crystal	symmetry	functional	result
MnMgLa₂O₆	C2/m	r²SCAN+U	electron effective mass at 5° from the normal to the bc plane 1.7 m_e; electron effective mass along [010] 2.4 m_e; effective electron mass at 5° to the c direction 2.5 m_e
Y₂CaPo₄	P2/m	r²SCAN+rVV10	average Bader charge of Ca 1.44 e; average Bader charge of Y 1.80 e; average Bader charge of Po -1.26 e
C8H24F6N2Tc	R-3	r²SCAN+rVV10	shortest H–C bond length 1.09 Å; shortest N–C bond length 1.49 Å; shortest Tc–F bond length 1.94 Å
zabuyelite (lithium carbonate)	C2/c	r²SCAN	B/G 2.21; v_l 6.73 km s⁻¹; transverse acoustic velocity 3.57 km s⁻¹; average sound speed v_avg 3.99 km s⁻¹; Debye temperature (Θ_D) 558 K; κ_L,min 1.7 W/m-K
Sn₆PdSr	Amm2	r²SCAN	ε_2 at 0.5 eV excluding the intraband (Drude) term 118; ε_2 at 0.75 eV excluding the intraband (Drude) term 77; ε_2 at 1 eV excluding the intraband (Drude) term 57; ε_2 at 1.25 eV excluding the intraband (Drude) term 43; ε_2 at 1.5 eV excluding the intraband (Drude) term 34; ε_2 at 2 eV excluding the intraband (Drude) term 26
Al₂Fe₆C	P4/mmm	r²SCAN	net magnetization 0.6 μ_B/atom
Zr4RhCu3	R-3m	r²SCAN	theoretical band-gap energy 0.0 eV
ReK₂I₂Br₄	C2/m	r²SCAN+rVV10	main component V_zz of the EFG tensor at Br 31.4 ×10²¹ V/m²; η_Q(Br) 0.02; magnitude of e²qQ/h at the Br site 235 MHz; maximum bromine nuclear quadrupole resonance (NQR) frequency 117 MHz
Pt₄PdLa	P6̄m2	r²SCAN	occupation n_5d per La atom 1.9; La 5d-band center vs. E_F (occupied states) -3.30 eV; occupation n_4f per La atom 0.2; La 4f-band center vs. E_F (occupied states) -2.26 eV; occupation n_4d per Pd atom 9.2; Pd 4d-band center vs. E_F (occupied states) -2.96 eV
SrAgNa₂Br₅	Cmc2₁	r²SCAN+rVV10	formation energy -1.6 eV per atom
Sr₂Se₃	C2/c	r²SCAN+rVV10	single-crystal elastic constant C11 63.9 GPa; single-crystal elastic constant C12 25.1 GPa; single-crystal elastic constant C13 33.4 GPa; single-crystal elastic constant C22 89.7 GPa; single-crystal elastic constant C23 26.5 GPa; single-crystal elastic constant C33 60.5 GPa
Ce₂N₂S	P3̄m1	HSE06	theoretical direct band gap 2.08 eV; theoretical band gap with SOC 1.96 eV
C₃H₄N₉O₃Rb	P1̄	r²SCAN+rVV10	formation energy -0.1 eV per atom
MoY₂Te₃O₁₂	Pnma	r²SCAN+rVV10	single-crystal elastic constant C44 64.4 GPa; single-crystal elastic constant C55 40.9 GPa; single-crystal elastic constant C66 35.5 GPa
LiRb₄F₆	Cc	r²SCAN	occupation n_4p per Rb atom 6.0; mean energy of the filled rubidium 4p states measured from the valence band edge -7.78 eV; occupation n_2p per F atom 5.7; mean energy of the filled fluorine 2p states measured from the valence band edge -1.16 eV
La₄B₆O₁₅	C2/c	r²SCAN	m*_h,b 3.2 m_e; hole effective mass along the a axis 11 m_e
PtCrTi₂	P4/mmm	r²SCAN	small-sphere absorption in water over the 400–700 nm range 11 μm²/μm³; small-sphere absorption in water over the 700–1350 nm range 4.4 μm²/μm³
Pt₄NbCa₂Ge₃	P4̄m2	r²SCAN	ε_2 at 0.5 eV excluding the intraband (Drude) term 59; ε_2 at 0.75 eV excluding the intraband (Drude) term 31; ε_2 at 1 eV excluding the intraband (Drude) term 23; ε_2 at 1.25 eV excluding the intraband (Drude) term 18; ε_2 at 1.5 eV excluding the intraband (Drude) term 20; ε_2 at 2 eV excluding the intraband (Drude) term 17
VNpRbO₆	C2	r²SCAN+U	average Bader charge of Rb 0.91 e; average Bader charge of Np 2.88 e; average Bader charge of V 2.27 e; average Bader charge of O -1.01 e
NbTiO₄	P1̄	r²SCAN+U	shear modulus of elasticity 73.7 GPa; E-modulus 196 GPa; Poisson ratio 0.33; crystallographic density D_x 5.02 g/cm^3; inverse volume compressibility 193 GPa; universal elastic anisotropy index 0.57
NiZnO₂	R3̄m	r²SCAN+U	Weiss temperature -0.079 K
Cs2CaMgBi2	P-4m2	r²SCAN+rVV10	main component V_zz of the EFG tensor at Bi -40.5 ×10²¹ V/m²; η_Q(Bi) 0.61; magnitude of e²qQ/h at the Bi site 413 MHz; maximum bismuth nuclear quadrupole resonance (NQR) frequency 66.7 MHz
YCu2Zn2	I4/mmm	r²SCAN	ε_2 at 3 eV excluding the intraband (Drude) term 6.5; ε_2 at 5 eV excluding the intraband (Drude) term 5.6
Rh₅CsS₈	C2/m	r²SCAN	m_h* (14° from a) 0.87 m_e; m*_h,b 4.8 m_e; hole effective mass at 14° from the normal to the ab plane 6.8 m_e